DFT results

According to r2SCAN, Mn5Ni in Amm2 (+2% [010] uniaxial strain) has a longest Mn–neighbour distance in the first coordination sphere of 2.498 Å and a ⟨ε⊥⟩ of -0.655 %.
At the r2SCAN level, CFe7InN in F-43m shows a DOS within ~0.4 eV of EF of 0.707 states/eV per atom, a spin polarisation in the vicinity of the Fermi level of -56.77 % and a maximum site-projected spin moment of 3.155 μ_B.
According to optB88-vdW, melilite-type Ca2Ge2O7Zn has a computed bandgap energy of 3.15 eV.
At the SevenNet-l3i5+D3(BJ) (machine-learned potential) level, HfSe10Sn4 in P-3m1 ((0001) plane strained biaxially by +1.5%, remaining dimensions unchanged) shows a strain energy of 4.187 meV atom⁻¹ and a mean in-plane stress (negative in compression) of 1.647 GPa.
According to PET-OMat-S (machine-learned potential), KZrTe2 in R3m has a C44 of 20.08 GPa, an isotropic Poisson ratio (VRH) of 0.271, a longitudinal wave speed cL in a polycrystal of 3.355 km s⁻¹, a polycrystalline transverse sound velocity of 1.881 km s⁻¹ and a Debye temperature from elastic constants of 196.3 K.
At the PET-OMat-S (machine-learned potential) level, Al4MnNi5 in P4/mmm shows an E_f of -0.54 eV/atom.
At the r2SCAN+SOC level, Cd4Mg3Se7 in R3m shows a computed bandgap energy of 1.34 eV.
At the PBEsol+DMFT level, Fe3CoNi4 in P4/mmm (on the lattice of Fe3CoPt4) shows a largest long-lived d-shell local moment in the paramagnetic state of 2.717 μ_B and a largest instantaneous d-electron local moment of 2.887 μ_B.